Calculated properties

When the (110) surface of FeNiZn2 (space group P4/mmm) (7.4 Å film) is calculated with vdW-DF2, the magnetic moment per atom is 0.5 μB per atom.

When AsCrPd(001) (space group Pnma, no. 62) (3.8 Å thick) is calculated with PBEsol+SOC, the magnetic moment per atom is 1.2 μB per atom.

We ran SCAN+rVV10 on TbIr2B2 (space group Fddd) and found that its magnetic moment per atom is 1.2 μB per atom.

When Fe2Ni3Pt4 (space group C2/m, no. 12) is calculated with BEEF-vdW, the magnetic moment per atom is 1.0 μB per atom.

When the (001) surface of Ir2Co5 (space group C2/m) (16.8 Å film) is calculated with PBEsol (remark: doubtful: two programs disagree under PBEsol), the magnetic moment per atom is 0.9 μB per atom.

We ran HSE06 on CoCuPt2(110) (space group P4/mmm, no. 123) (5.7 Å thick) (remark: doubtful: the cells may be in different spin or electronic states, so their differences needn't come from the stated change) and found that its magnetic moment per atom is 0.8 μB per atom.

When CuNi3O14V4 (space group P1, no. 1) is calculated with HSE06, the magnetic moment per atom is 0.3 μB per atom.

When Cu2Ni4Pt (space group P-1, no. 2) is calculated with HSE06, the magnetic moment per atom is 0.5 μB per atom.